Computed values

compound  symmetry  case  method  result
NiCoFe4B4  C2/m  -  r²SCAN  density of states within about 0.4 eV of the Fermi level 0.577 states/eV per atom; spin polarisation near the Fermi level -42.26 %; highest zone-centre vibration of the computed cell 801.5 cm⁻¹; largest spin moment on one atom 2.412 μB
Mo3TiSe2Te6  P3m1  -2% strain applied along the [1-100] axis  mBEEF  density of states within about 0.4 eV of the Fermi level 0.267 states/eV per atom
Tl2Pt2AgLa  Cccm  -  AM05  density of states within about 0.4 eV of the Fermi level 0.643 states/eV per atom
Ag2RhCoTe8  C2/m  -  r²SCAN  density of states within about 0.4 eV of the Fermi level 0.364 states/eV per atom; highest zone-centre vibration of the computed cell 237.1 cm⁻¹; energy of mixing from RhAgTe4 and CoAgTe4 in the P2/m structure -1.019 meV/atom